Simulation summary

| Compound | Symmetry | Case | Theory | Remark | Near-Fermi-level density of states (DOS, window half-width ≈ 0.2 eV) [states/eV per atom] |
|---|---|---|---|---|---|
| V2AlC | R3m | (11-20) surface, 4.3 Å film | DFT-HSE06 | - | 0.220 |
| AgCu4 intermetallic | C2/m | (001)-oriented surface, 12.4 Å thin film | rev-vdW-DF2 | doubtful | 0.337 |